First-principles data

crystal  space group  theory  wavelength (dip in reflectance) [nm]  reflectance (dip in reflectance) [%]
Zr6MoRh5  Cmmm  r²SCAN  440  46